Calculated properties

Compound  Symmetry  Case  Theory  Remark  Conduction-band effective mass [m0]
Na2PbGeSe4  Cm, no. 8  -  PBEsol+D3(BJ)  -  0.34
Ba2FeSbO6  Fm-3m, no. 225  -  SCAN  not the ground state  0.59
Mg2CdZnSe4  P-4m2, no. 115  -  DFT-PBEsol  -  0.13
NaLiS  F-43m  -  mBEEF  -  0.39
RbCsMgCl4  I4mm, no. 107  -  DFT-r2SCAN  -  0.41
Fr2Mn2Br5Cl  Amm2, no. 38  -  DFT-PBEsol  not the ground state  1.43
ScLuO3  P-6m2  -  DFT (LDA)  -  0.43
ScCoH6  R-3m, no. 166  -  TPSS  -  0.90
MgTl2ZnF6  Fm-3m  -  DFT (LDA)  -  0.44
RbKNaTaSe4  I-4, no. 82  -  r2SCAN+D3(BJ)-ATM  -  1.14
Hf2SnSSe5  P3m1, no. 156  -  r2SCAN+D3(BJ)  -  0.44
RbTaOI2Br2  C2, no. 5  -  MVS  doubtful  1.36
K2PtP2  Cmcm  -  DFT-HSE06  -  0.23
In3ScO6  R-3, no. 148  -  mTASK  -  0.30
Ag2RbPS4  I-42m, no. 121  -  DFT-PBEsol  -  0.23
Zn2CdSe2Te  Cmc21  -  DFT (LDA)  -  0.08
CsTl2I3  P-3m1, no. 164  -  TM  -  0.41
HgZn2Te3  C2, no. 5  -  TASK  -  0.21
CaMgS2  P4/mmm, no. 123  -  r2SCAN+D4  -  0.35
Be2SeS  Imma, no. 74  -  SCAN+rVV10  -  0.48
Ag3C3N3TeS2  Cm, no. 8  -  DFT (LDA)  -  0.50
MgCdSSe  P3m1, no. 156  at 1.5 GPa  DFT-PBEsol  -  0.16
BaSr3S4  Cmmm, no. 65  -  DFT-PBEsol  doubtful  0.41
CsLiCuAgBr4  C2, no. 5  -  DFT-r2SCAN  -  0.56